DFT results

Crystal & System & Theory & Remark & Result \\
\hline
amorphous ZrO$_{2}$ film on amorphous Al$_{2}$O$_{3}$ & Zr atom (bonded to 6 O at 2.04 to 2.31 Å; 3.6 Å from the defect's centre; 3.6 Å into the amorphous ZrO2 from the interface) at an O vacancy (charge +2; 4.2 Å into the amorphous ZrO2 from the interface) in a stack & r2SCAN ΔSCF on HSE06 geometries & atoms' shifts narrowly missed their lab check; one small model of the interface; includes a wider rearrangement of the stack; atoms move off their sites & core-level Zr 3d binding-energy shift (relative to the mean line inside the amorphous ZrO2 without the defect) 0.36 eV \\
sapphire (aluminum(III) oxide) & substitutional carbon on the oxygen site adjacent to substitutional zirconium on the aluminum site, charge -1, atom: Zr with 1 C at 1.96 Å and 5 O at 2.00 to 2.23 Å, part of the defect & r2SCAN ΔSCF & such values missed their lab check, which had only other elements & core-level Zr 3d binding-energy shift (relative to Zr on Al's site at charge +1) -3.33 eV; initial-state part of the Zr 3d shift (relative to Zr on Al's site at charge +1) -3.00 eV; final-state (screening) part of the Zr 3d shift (relative to Zr on Al's site at charge +1) -0.33 eV \\